DFT results

1. Zn₃P₂(100) (P4₂/nmc) on Si(110) (Fd-3m), coincidence cell 3: r2SCAN+rVV10 work of separation 2.41 J/m², shortest distance across 2.27 Å, interface dipole -0.404 eV
2. Pnma Ca2GeO4(010) on Fd-3m Si(110): r2SCAN+rVV10 work of separation 1.51 J/m², shortest distance across 1.69 Å, interface dipole -1.99 eV
3. Zr₂Si(211) (I4/mcm) on Y₂BiO₂(103) (I4/mmm), coincidence cell 2: r2SCAN+rVV10 work of separation 2.01 J/m², shortest distance across 2.11 Å, contact potential 0.478 eV
4. Co₂Si(001) (Pnma) on Ag(110) (Fm-3m): r2SCAN+rVV10 work of separation 2.36 J/m², shortest distance across 2.44 Å, contact potential 0.461 eV
5. LiPb(11-20) (R-3m) on Ru(0001) (P6₃/mmc): r2SCAN+rVV10 work of separation 2.52 J/m², shortest distance across 2.65 Å, contact potential -1.28 eV
6. Fm-3m Al(110) on C2/c VS4(010): r2SCAN+rVV10 (remark: this method failed a lab check: work of separation) work of separation 1.45 J/m²
7. Ca₂PI(10-14) (R-3m) on BaSiF₆(11-20) (R-3m): r2SCAN+rVV10 work of separation 0.396 J/m², shortest distance across 2.37 Å, interface dipole 0.146 eV
8. BaCO₃(001) (Pnma) on ZnO(10-10) (P6₃mc): r2SCAN+rVV10 work of separation 1.11 J/m², shortest distance across 2.04 Å, interface dipole -3.35 eV
9. CaS(100) (Fm-3m) on Th₂N₂Te(102) (I4/mmm): r2SCAN+rVV10 work of separation 0.913 J/m², shortest distance across 2.41 Å, interface dipole -0.141 eV
10. I4/mmm Nd2O2Te(103) on Fd-3m Ge(110), fit 2: r2SCAN+rVV10 work of separation 1.01 J/m², shortest distance across 1.89 Å, interface dipole -1.04 eV
11. P-4m2 AlInAs2(100) [zincblende (110)] on Cc Cu2SiS3(010): r2SCAN+rVV10 work of separation 0.614 J/m², shortest distance across 2.30 Å, interface dipole -0.402 eV
12. Mg(0001) (P6₃/mmc) on Nb₃B₄(001) (Immm): r2SCAN+rVV10 work of separation 2.74 J/m², shortest distance across 2.74 Å, contact potential -0.155 eV